First-principles data

- SiSn in P3m1, neutral silicon-on-tin antisite (SiSn), Si-rich case, periodic cell with 36 atoms: DFT-PBEsol (remark: doubtful: it includes the strain energy of another functional's geometry) formation energy 0.54 eV